According to LAK + Boltzmann transport with a constant relaxation time, hexagonal GeSb3Zr5 (P63/mcm) (r2SCAN-relaxed structure) (remark: the same calculation in r2SCAN missed its lab check on Hall coefficients for a constant mean free path) has an ordinary RH (B ∥ a, B → 0, 295 K) of -24.4 ×10⁻¹⁰ m³/C, a low-field ordinary RH (295 K, H ∥ c) of -8.90 ×10⁻¹⁰ m³/C and an ordinary ⟨RH⟩ (295 K, B → 0, orientation average) of -19.2 ×10⁻¹⁰ m³/C.

At the r2SCAN with semicore states level, an In atom (bonded to 6 O at 2.11 to 2.25 Å) (the lower in coupling of 2 such) in In2O3 in the amorphous phase (quenched sample no. 4, free of defects) (remark: such values missed their lab check, which had only other elements; a learned potential made the glass) shows a nuclear quadrupole interaction constant C_Q(¹¹⁵In) of 124 MHz.

According to transition-state theory with Eckart tunneling on ωB97M-V//ωB97X-D3(BJ), the formation of GaF2 and CH3F from GaF3 and CH3 via gas-phase abstraction has a log10 k_HPL at 100 °C (k in cm³/molecule/s) of -27.8, a log10 k_HPL at 200 °C (k in cm³/molecule/s) of -24.5, a log10 k_HPL at 300 °C (k in cm³/molecule/s) of -22.3 and a log10 k_HPL at 400 °C (k in cm³/molecule/s) of -20.7.

At the r2SCAN+rVV10 level, a single Rh adatom on Rh(111) (unreacted with the surface) (remark: this method missed its lab check; the slab's magnetism may be an artefact) shows an adatom adsorption energy vs. free atom, sign chosen so that positive means bound of 4.17 eV.

According to HSE06 ΔSCF on r2SCAN+rVV10 geometries, a surface O atom (bonded to H and Zr, and to C of the adsorbate; 0.7 Å above the adsorbate-free surface's top heavy atom) beside intact adsorbed acetylacetone (enol) on monoclinic ZrO2(-111) hydroxylated to 4.5 bridged OH groups/nm² (areal coverage of 0.75 per square nanometer) (remark: its lab check passed, but had no case like this; at best metastable, as a reacted form is lower; a bond of the surface opens) has a BE(O 1s) relative to E_vac of the surface prior to adsorption (single-line experimental calibration) of 537.44 eV and a ΔEB(O 1s) relative to the substrate line of 2.80 eV.

At the r2SCAN+rVV10 level, a Cl atom (bonded to Mo, and to 2 Co of the surface) of intact adsorbed MoO2Cl2 on adsorbate-free Co(0001) (areal coverage of 1.19 per square nanometer) (remark: partly dissociated, with a bond stretched by over 18%; at best metastable, as a reacted form is lower) shows a r(Cl-Mo) of 2.66 Å, a minimum adsorbate–substrate bond length d(Cl–Co) of 2.36 Å, a longest adsorbate–surface Cl–Co bond of 2.39 Å and a height relative to the topmost heavy atom of the surface before adsorption of 2.0 Å.

According to r2SCAN on HSE06 geometries, a vacancy of O in HfSiO4 (I41/amd) (charge -3, spin 1/2, about Cs symmetry, nucleus: Hf with 7 O at 2.09 to 2.38 Å and 1 Hf at 3.06 Å, 3.06 Å from the atom with the most spin) (remark: hardly checked against measurements for such a metal; the state is in doubt; the orbital term is left out, and may be large; the isotropic part lacks core polarization) has an A_iso(¹⁷⁷Hf) of -29.0 MHz and a dipolar ¹⁷⁷Hf hyperfine coupling constant T (A∥ = a_iso + 2T) of -1.77 MHz.

According to r2SCAN molecular dynamics, the recoil ejection of SiH from the surface of Si(111), with one H on each top Si atom, then modified (added H: 1.7 per nm²) (SiH group with 3 Si–Si bonds to the solid and its Si at 1.50 Å below the outermost atom, launched as a whole with 9.896 eV along the outward normal, 1.15 nm² surface cell, T = 0 K, single trajectory) has a local moment μ(SiH) (within atomic spheres, t = 6.73 fs) of 0.00 μB, a local moment μ(SiH) (within atomic spheres, t = 13.92 fs) of 0.00 μB, a local moment μ(SiH) (within atomic spheres, t = 22.43 fs) of 0.00 μB, a local moment μ(SiH) (within atomic spheres, t = 33.52 fs) of 0.00 μB, a local moment μ(SiH) (within atomic spheres, t = 47.79 fs) of 0.33 μB and a local moment μ(SiH) (within atomic spheres, t = 70.28 fs) of 0.28 μB.

At the PBEsol level, the band of the Ge-O stretch of OH bonded to Ge (one mode per cell) at the reacting site before the step O-H* + MoO2Cl2 → O-MoO2Cl* + HCl on (2×1)-reconstructed Ge(100) surface with each dimer capped by one OH and one H and all OH on the same side of the row (1.3 nm² per periodic cell) (remark: not checked against measurements; rough, from few k-points) shows an integrated IR absorption intensity per cell, summed over both in-plane polarisations of 47 km/mol.

According to HSE06 on r2SCAN geometries, an O atom (bonded to 2 In and 2 Zn; 2.90 Å from the defect) at an O vacancy (charge +2; the missing O was bonded to 2 In and 2 Zn; nearest metals In at 1.6 Å, Zn at 2.8 Å, In at 2.8 Å, Zn at 3.2 Å and Zn at 3.2 Å) in amorphous In-Zn mixed oxide with a molar In-to-Zn ratio of 1:3 (remark: such values missed their lab check; a learned potential made the glass; includes a lasting rearrangement of the glass) has a C_Q(¹⁷O) of 3.47 MHz.

At the PBEsol + Boltzmann transport with a constant mean free path level, hexagonal Al3Zr4 (P6/mmm) (r2SCAN-relaxed structure) (remark: the same calculation in r2SCAN missed its lab check; may not be converged) shows a Hall carrier density at 295 K from the absolute value of the average Hall coefficient of 1.75 ×10²² cm⁻³ and a Hall mobility per nm of mean free path at 295 K of 2.21 cm2/V·s.

According to scalar-relativistic PBE0, a neutral As atom interacting with a neutral Ba atom in vacuum (lowest state identified, spin-unrestricted SCF) (remark: unlike r2SCAN's) has a number of unpaired electrons (nα − nβ) at r = 0.7 Å of 3.

At the PBEsol on HSE06 geometries level, a Si dangling bond (backed by three Si, a centre of the Pb family) with N in place of the Si (charge 0; 1.1 Å into the Si from the interface; nearest its centre are N at 0.0 Å, Si at 1.8 Å and Si at 1.8 Å) in a stack of SiO2 film on the Si(001) substrate in model 3 (remark: atoms' shifts narrowly missed their lab check; one small model of the interface) shows a defect-induced initial-state Si 2p binding-energy shift for one atom 1.8 Å from the defect center (lower-valued of 2 site types at that distance) of 0.51 eV, an initial-state contribution to the defect-induced Si 2p binding-energy shift ΔEB of an individual atom 1.8 Å from the defect center (algebraically higher of 2 distinct shifts at that distance) of 0.82 eV, an initial-state Si 2p binding energy shift due to the defect, for a single atom 1.9 Å from the defect centre of 0.79 eV, an initial-state O 1s binding energy shift due to the defect, for a single atom 2.7 Å from the defect centre of 0.14 eV, an initial-state O 1s binding energy shift due to the defect, for a single atom 3.0 Å from the defect centre of 0.16 eV and a mean initial-state Si 2p core-electron binding energy shift (ΔCEBE) induced by the defect on 2 atoms lying 3.4 Å from its centre, the lower in value of 2 classes at that radius of -0.12 eV.

At the r2SCAN on HSE06 geometries level, substitutional fluorine on the oxygen site (F_O) in monoclinic HfO2 (charge 0, spin 1/2, on the O site with 3 Hf at a mean 2.08 Å, about C1 symmetry, nucleus: Hf with 7 O at 2.05 to 2.24 Å, 3.38 Å from the atom with the most spin) (remark: hardly checked against measurements for such a metal; the orbital term is left out, and may be large; the isotropic part lacks core polarization) shows an A_iso(¹⁷⁷Hf) of 14.3 MHz and a dipolar ¹⁷⁷Hf hyperfine coupling constant T (A∥ = a_iso + 2T) of -0.96 MHz.

According to HSE06 on r2SCAN geometries, a Ga atom (bonded to 4 O at 1.83 to 1.91 Å) (the lower in coupling of 2 such) in amorphous In-Ga oxide (In:Ga = 3:1) (defect-free, quenched sample 3) (remark: such values missed their lab check; a learned potential made the glass; the sign means little, as η is near 1) has a C_Q (e²qQ/h) of ⁷¹Ga of -9.2 MHz.

According to r2SCAN, an O atom (bonded to 2 In and 2 Zn; 3.92 Å from the defect) at an O vacancy (charge +2; the missing O was bonded to 1 In and 2 Zn; nearest metals Zn at 2.2 Å, Zn at 2.3 Å, In at 2.4 Å, Zn at 3.1 Å and In at 3.1 Å) in amorphous oxide with a metal composition of In:Ga:Zn = 2:1:3 (remark: such values missed their lab check; a learned potential made the glass; the sign means little, as η is near 1) has a C_Q(¹⁷O) of -2.53 MHz and an electric field gradient asymmetry parameter of 0.92.